DFT results

When TiPtSi2 (space group Pmc21, no. 26) is calculated with PBE, the D(E) averaged from about 0.2 eV below to about 0.2 eV above E_F is 0.445 states/eV per atom, the modulus of rigidity (Hill average) is 37.75 GPa, the Hill Young's modulus E_H is 104.3 GPa, the isotropic Poisson ratio (VRH) is 0.382, the longitudinal sound speed in the polycrystalline material is 4.884 km s⁻¹ and the isotropic aggregate V_S is 2.134 km s⁻¹.
We ran PBEsol on the In (001) surface (space group Im-3m, no. 229) (5.6 Å film) (remark: doubtful: the k-mesh, or the interpolation on it, may be too coarse) and found that its D(E) averaged from about 0.2 eV below to about 0.2 eV above E_F is 0.577 states/eV per atom.
We ran PW91 on ordered Ta0.5Nb0.5C (space group P-6m2, no. 187) and found that its D(E) averaged from about 0.2 eV below to about 0.2 eV above E_F is 0.402 states/eV per atom.
When InGaNSb (space group Cm, no. 8) is calculated with LDA (remark: doubtful), the D(E) averaged from about 0.2 eV below to about 0.2 eV above E_F is 0.258 states/eV per atom.
When the CuO (101) surface (space group P42/mmc, no. 131) (7.7 Å film) is calculated with WC, the D(E) averaged from about 0.2 eV below to about 0.2 eV above E_F is 0.711 states/eV per atom.
When the O'3-NaNiO2 (100) surface (10.0 Å film) is calculated with PBEsol, the D(E) averaged from about 0.2 eV below to about 0.2 eV above E_F is 0.241 states/eV per atom, the spin polarization near the Fermi level is -49.10 % and the maximum atom-resolved spin moment is 0.690 μ_B.
We ran r²SCAN+rVV10 on an atomically thin sheet of WHfSe4 (space group Cm, no. 8) (2 layers) and found that its D(E) averaged from about 0.2 eV below to about 0.2 eV above E_F is 0.463 states/eV per atom.
We ran WC on PbBi (space group Fm-3m, no. 225) (remark: doubtful) and found that its D(E) averaged from about 0.2 eV below to about 0.2 eV above E_F is 0.706 states/eV per atom.
We ran PBE on the (001) surface of AgAs2 (space group Pnnm) (9.1 Å film) and found that its D(E) averaged from about 0.2 eV below to about 0.2 eV above E_F is 0.406 states/eV per atom.
When the (100) surface of W3Mo2 (space group C2/m) (13.0 Å film) is calculated with PBE, the D(E) averaged from about 0.2 eV below to about 0.2 eV above E_F is 0.764 states/eV per atom.
When a (100) film of NaFeAs (about 8 Å thick (on the ordered crystal's own axes), with Sn for the outermost As) is calculated with r2SCAN, the D(E) averaged from about 0.2 eV below to about 0.2 eV above E_F is 0.502 states/eV per atom, the spin polarization near the Fermi level is -8.84 % and the maximum atom-resolved spin moment is 2.752 μ_B.
We ran PBE on the TiMo2 (001) surface (space group Fmmm, no. 69) (6.6 Å film) and found that its D(E) averaged from about 0.2 eV below to about 0.2 eV above E_F is 1.166 states/eV per atom.
When the ordered Zr0.5Ti0.5Si (010) surface (space group P21/m, no. 11) (3.7 Å film) is calculated with LDA, the D(E) averaged from about 0.2 eV below to about 0.2 eV above E_F is 0.740 states/eV per atom.
When the B27 TiSi (001) surface (9.9 Å film) is calculated with r2SCAN, the D(E) averaged from about 0.2 eV below to about 0.2 eV above E_F is 0.770 states/eV per atom.
We ran PBEsol on MnP-type PdSi and found that its D(E) averaged from about 0.2 eV below to about 0.2 eV above E_F is 0.287 states/eV per atom.
When NiCuAl (space group Imm2, no. 44) is calculated with LDA, the D(E) averaged from about 0.2 eV below to about 0.2 eV above E_F is 0.480 states/eV per atom and the average v_F is 6.196 10⁵ m/s.
We ran r2SCAN on the orthorhombic FeTe2 (001) surface (5.8 Å film) (remark: doubtful) and found that its D(E) averaged from about 0.2 eV below to about 0.2 eV above E_F is 0.776 states/eV per atom.
When PdInSn (space group P3m1, no. 156) is calculated with r2SCAN, the D(E) averaged from about 0.2 eV below to about 0.2 eV above E_F is 0.349 states/eV per atom and the average v_F is 8.834 10⁵ m/s.
When the Ni2Cu5 (100) surface (space group C2/m, no. 12) (8.2 Å film) is calculated with PBE, the D(E) averaged from about 0.2 eV below to about 0.2 eV above E_F is 0.659 states/eV per atom.
We ran r2SCAN on the Nb2CN (11-20) surface (space group P3m1, no. 156) (9.8 Å film) and found that its D(E) averaged from about 0.2 eV below to about 0.2 eV above E_F is 0.510 states/eV per atom.
When the (110) surface of TiMoCoAu (space group P4mm) (6.7 Å film) is calculated with PBEsol, the D(E) averaged from about 0.2 eV below to about 0.2 eV above E_F is 1.287 states/eV per atom.
When the RuNiSi4 (100) surface (space group C2/m, no. 12) (12.5 Å film) is calculated with PBE, the D(E) averaged from about 0.2 eV below to about 0.2 eV above E_F is 0.359 states/eV per atom.
We ran r2SCAN on the La2Ni2In (100) surface (space group P4/mbm, no. 127) (7.5 Å film) and found that its D(E) averaged from about 0.2 eV below to about 0.2 eV above E_F is 0.718 states/eV per atom.
We ran PBE on a slab cut parallel to the (110) plane of AuInSn2 (about 7 Å thick (on the ordered crystal's own axes), with Ag for the outermost In) (remark: doubtful) and found that its D(E) averaged from about 0.2 eV below to about 0.2 eV above E_F is 0.484 states/eV per atom.
We ran PBEsol on the GeSiCSn (11-20) surface (space group R3m, no. 160) (9.3 Å film) and found that its D(E) averaged from about 0.2 eV below to about 0.2 eV above E_F is 0.266 states/eV per atom.
When the Co3Pd2 (110) surface (space group I4/mmm, no. 139) (7.4 Å film) is calculated with PBE, the D(E) averaged from about 0.2 eV below to about 0.2 eV above E_F is 1.034 states/eV per atom, the spin polarization near the Fermi level is -73.25 % and the maximum atom-resolved spin moment is 2.099 μ_B.
When an atomically thin sheet of La2PI2 (space group P-3m1, no. 164) (2 layers) is calculated with PBE+D3, the D(E) averaged from about 0.2 eV below to about 0.2 eV above E_F is 0.359 states/eV per atom.
We ran PBE on the Co3Si (0001) surface (space group P63/mmc, no. 194) (3.9 Å film) and found that its D(E) averaged from about 0.2 eV below to about 0.2 eV above E_F is 2.396 states/eV per atom.
When a sheet of PdTa2Se5 (space group Cmcm) (2 layers) is calculated with r²SCAN+D3(BJ), the D(E) averaged from about 0.2 eV below to about 0.2 eV above E_F is 0.143 states/eV per atom.
We ran r2SCAN on a slab cut parallel to the (111) plane of ScIr3 (about 9 Å thick, with Ti for the outermost Sc) and found that its D(E) averaged from about 0.2 eV below to about 0.2 eV above E_F is 1.073 states/eV per atom.
When the SnHfGe2 (11-20) surface (space group R3m, no. 160) (6.5 Å film) is calculated with PBE (remark: doubtful: the cells may differ in a second way, such as a distortion that only some of them made, so their differences needn't come from the stated change), the D(E) averaged from about 0.2 eV below to about 0.2 eV above E_F is 0.552 states/eV per atom.
We ran WC on the CoAgSn2 (010) surface (space group Pmn21, no. 31) (20.7 Å film) and found that its D(E) averaged from about 0.2 eV below to about 0.2 eV above E_F is 0.607 states/eV per atom.